DFT results

formula  space group  system  theory  remark  result  measured
Cd2MgS3  Cmc21, orthorhombic  -  hybrid DFT (HSE06)  -  computed band gap 2.94 eV  -
NiMg3O4  Pm-3m, cubic  -  hybrid DFT (HSE06)  -  computed band gap 5.09 eV  -
ZrHfN2  R-3m, rhombohedral  -  DFT (r2SCAN)  -  density 10.45 g/cm³; energy above competing phases 49 meV/atom; cohesive energy 7.35 eV/atom; states at Fermi level 0.31 per eV per atom  -
ZrHfN  Cmmm, orthorhombic  -  DFT (r2SCAN)  -  spin polarisation of the current, negative for the minority spin 0.00 %; lowest plasma frequency of any direction 3.02 eV; highest plasma frequency of any direction 5.34 eV; resistivity times mean free path 15.2 10⁻¹⁶ Ω m²; resistivity times mean free path, along the best axis 8.6 10⁻¹⁶ Ω m²; resistivity times mean free path, along the worst axis 27.0 10⁻¹⁶ Ω m²  -
stannite SnHgCu2Te4  -  wavelength: 250, thickness: 10  DFT (PBEsol)  only rough, in a semimetal  ratio of the second-greatest to the greatest of the three principal plasma energies 1  -
Zn2CdMgTe4  I-4, tetragonal  temperature: 300  Boltzmann equation in r²SCAN+rVV10  -  mean lattice thermal conductivity at 300 K by the Boltzmann equation in r2SCAN 6.66 W/(m K); lattice thermal conductivity in its worst direction at 300 K by the Boltzmann equation in r2SCAN 6.46 W/(m K); ratio of the best direction's lattice thermal conductivity to the worst's at 300 K by the Boltzmann equation in r2SCAN 1.04; mean width of the phonons, as a share of their frequency, at 300 K by the Boltzmann equation in r2SCAN 1.15 %; share of the lattice thermal conductivity that is tunnelling between modes at 300 K by the Boltzmann equation in r2SCAN 1.12 %  -
TiFeBiSrO6  R3, rhombohedral  (01-12) surface plane  DFT (r2SCAN)  may be polar  surface energy 1.00 J/m2  -
HfZnN2  P3m1, trigonal  -  DFT (r2SCAN)  -  lattice thermal conductivity along a at 300 K by the Boltzmann equation in r2SCAN 9.47 W/(m K); lattice thermal conductivity along b at 300 K by the Boltzmann equation in r2SCAN 9.47 W/(m K); lattice thermal conductivity along c at 300 K by the Boltzmann equation in r2SCAN 7.00 W/(m K); free path beyond which half of the heat is carried at 300 K by the Boltzmann equation in r2SCAN 33.3 nm; mean lattice thermal conductivity with one isotope of each element at 300 K by the Boltzmann equation in r2SCAN 8.75 W/(m K); share of the heat-carrying phonons' scattering that is by four-phonon collisions at 300 K by the Boltzmann equation in r2SCAN 9.0 %  -
Cu2Sr  P6/mmm, hexagonal  spin-orbit: if heavy  DFT (r2SCAN)  -  resistivity at 300 K of a square wire 8 nm wide in r2SCAN, with any correction for spin-orbit coupling 16.8 μΩ cm  -
chromium vanadate-III  -  -  HSE06 with independent particles, at long wavelengths  -  long-wave birefringence by independent particles on HSE06's bands 0.111; long-wave refractive index by independent particles on HSE06's bands 2.13  -
LiMgAsO4  Pnma  -  r²SCAN+U  -  volume 10.8 Å³/atom  -
Ti5Fe7O18  P1, triclinic  -  HSE06, on the structure from r²SCAN+U, of the electrons alone, at long wavelengths  -  birefringence 0.250; refractive index 2.396  -
HfGe  Pnma  -  r²SCAN+rVV10, from the optical spectrum  -  plasma energy of the free electrons 2.67 eV  -
AlCuSiSe4  I-4, tetragonal  -  DFT (r2SCAN)  -  shear modulus 27 GPa; Young's modulus 67 GPa  -
Ni5Rh4  I4/mmm  (101) surface  DFT (LDA)  -  surface energy 2.83 J/m2  -
Li3ScIn4  R-3m  (12-38) surface  DFT (r2SCAN)  -  surface energy 0.82 J/m2  -
AlCo3Fe2  Cmmm, orthorhombic  -  r²SCAN, with independent particles  -  film's extinction coefficient k at 248 nm 2.07; film's refractive index n at 248 nm 1.41  -
Bi8Te3  R-3m, rhombohedral  -  r²SCAN+rVV10  -  shear modulus 20 GPa; Young's modulus 50 GPa  -
Bi5Se8  F-43m, cubic  -  r²SCAN+rVV10  -  shear modulus 4 GPa; Young's modulus 13 GPa  -
Cu2HgSiTeS3  Cm  -  AMSET without the carriers' screening of phonons (r²SCAN's bands fitted to HSE06's, with spin-orbit coupling)  -  share of polar phonons in the pure crystal's scattering of electrons at 600 K 93 %; ratio of the best axis's peak power factor with electrons at 600 K by AMSET to the worst axis's at that doping 2.9; peak power factor with electrons at 600 K by AMSET along the best axis 10.6 μW/(cm K²); conductivity with 10¹⁹ electrons per cm³ at 600 K by AMSET 92 S/cm; mobility with 10¹⁹ electrons per cm³ at 600 K by AMSET 57 cm²/(V s)  -
chromium arsenate  Pnma, orthorhombic  -  r²SCAN+U  the magnetic order is undecided  magnetic moment 0.50 μB/atom  -
rutile lead dioxide  -  -  DFT (r2SCAN)  -  density 9.35 g/cm³; energy above competing phases -38 meV/atom; cohesive energy 3.76 eV/atom; states at Fermi level 0.045 per eV per atom  density 9.375 g/cm³ (β, single crystal), cohesive energy 970.7 kJ/mol (298.15 K, atomisation enthalpy at 298 K)
Ga5Zn3Ba4  P-6m2, hexagonal  -  DFT (r2SCAN)  -  energy above competing phases 31 meV/atom; states at Fermi level 0.56 per eV per atom  -
Cd5SeS4  P21  -  r²SCAN+rVV10  -  magnetic moment 0.00 μB/atom  -
Ti4SiN2  Cmcm, orthorhombic  -  PBEsol with the coupling to phonons  -  Sommerfeld coefficient γ 11.29 mJ/(mol K²)  -
calcium metavanadate  C2/m, monoclinic  -  DFT (r2SCAN)  -  electronic permittivity 3.74; lowest optical vibration at Γ 113 cm⁻¹; highest vibration at Γ, with the longitudinal shift 1051 cm⁻¹  -
Mo2Ta2O11  R-3m, rhombohedral  -  hybrid DFT (HSE06)  -  computed least direct gap 4.06 eV; computed band gap with spin-orbit coupling 3.94 eV  -
Sn3Fe2Mn  Cmmm, orthorhombic  (221) surface plane  DFT (r2SCAN)  -  surface energy 1.07 J/m2  -
Bi2Se2S  R-3m, rhombohedral  -  HSE06+D3  -  formation energy -0.42 eV/atom  -
SnCu2Th2  Cmmm, orthorhombic  -  r²SCAN+rVV10  -  bulk modulus 92 GPa  -
Lu2O2S  P-3m1  -  Boltzmann equation in the hybrid HSE06  -  share of the lattice thermal conductivity that is tunnelling between modes at 300 K by the Boltzmann equation in HSE06 1.00 %; ratio of the best direction's lattice thermal conductivity to the worst's at 300 K by the Boltzmann equation in HSE06 1.59; lattice thermal conductivity in its worst direction at 300 K by the Boltzmann equation in HSE06 9.87 W/(m K); mean width of the phonons, as a share of their frequency, at 300 K by the Boltzmann equation in HSE06 1.20 %; mean lattice thermal conductivity in HSE06 at 300 K 13.7 W/(m K)  -
Sn2Zr  Fddd, orthorhombic  -  r²SCAN+rVV10  -  magnetic moment 0.00 μB/atom  -